Task: estimate the HSE06//r²SCAN+rVV10 result for a restructured α-cristobalite-phase SiO₂(101) with NH₂ present, after adsorbing 1.2 HF per square nanometre (1.63 nm² surface cell) (remark: the surface is metastable, as it has a lower form).
Answer: shift of the vacuum level from the unmodified surface, relative to the potential deep in the slab 0.35 eV

Q: What does r²SCAN+rVV10 give for tetragonal SrTiO₃(001) with a SrO top layer, originally bare, after O-to-Cl substitution of 5.0 O per nm² at 2 Cl per replaced O (1.21 nm² surface cell) (remark: a rebuilt layer, which a real surface needn't reach)?
A: The shift of the vacuum level from the unmodified surface, relative to the potential deep in the slab is 3.44 eV.

Q: What does r²SCAN+rVV10 give for m-ZrO₂(001) with 7.5 bridging OH nm⁻², after Cl substitution of 1.9 OH nm⁻² (1.07 nm² surface cell)?
A: The shift of the vacuum level from the unmodified surface, relative to the potential deep in the slab is 0.65 eV.

Q: What does HSE06//r²SCAN+rVV10 give for bixbyite Y₂O₃(111) − 6.2 O/nm² + 6.2 S/nm² (exchange on the bare surface) (1.94 nm² surface cell) (remark: a rebuilt layer, which a real surface needn't reach)?
A: The shift of the vacuum level from the unmodified surface, relative to the potential deep in the slab is 2.13 eV.